Calculations on FeCo2Ni (P4/mmm) with SCAN (remark: doubtful: it includes the strain energy of another functional's geometry) yield an energy of formation of -0.10 eV/atom.

With PET-OMat-S (machine-learned potential), we obtain for SnSi5C6 (P3m1) an energy of formation of 0.01 eV/atom.

Calculations on PdPt2 (Immm) with DFT-PBE yield a density of states within about 0.2 eV of the Fermi level of 1.830 states/eV per atom and a mean Fermi velocity of 3.257 10⁵ m/s.

With DFT-r2SCAN, we obtain for Ba3SrH6N2Se12 (P-6) (at p = 4 GPa) (remark: doubtful: the gap is so narrow that the bands may be crossed or inverted) a calculated smallest direct gap of 0.470 eV.